With LDA, we obtain for chromium niobium carbide (CrNbC2) [R-3m] a net spin moment of 0.32 μB/atom.
Calculations on LaVSn2O7 [Cmme] with PBE+U yield a net spin moment of 0.00 μB/atom.
Calculations on vanadium niobium oxide (VNbO4) [I-4m2] (-0.5% biaxial strain in the (100) plane) with LDA yield a net spin moment of 0.30 μB/atom.
With PBE+U, we obtain for europium calcium oxide (Eu4CaO5) [I4/m] a net spin moment of 2.80 μB/atom.
Calculations on tau-AlMn [P4/mmm] with PBE yield a net spin moment of 1.17 μB/atom.
Calculations on Co7Cu [C2/m] (+0.5% uniaxial strain along [001]) with vdW-DF-C09 yield a net spin moment of 1.40 μB/atom.
With LDA, we obtain for TiVFe2 intermetallic [P4/mmm] (+1.2% uniaxial strain along [001]) a net spin moment of 0.14 μB/atom.
Calculations on 4H-strontium manganite with LAK (remark: not the ground state) yield a net spin moment of 0.60 μB/atom.